DFT results

rev-vdW-DF2 gives CH2CHCH on Mo(110) a closest C(ads)–Mo(surf) contact of 2.17 Å, a closest H(ads)–Mo(surf) contact of 2.04 Å, a maximum C-H bond length within the adsorbate of 1.15 Å and a d_max(C-C) within the adsorbate of 1.45 Å.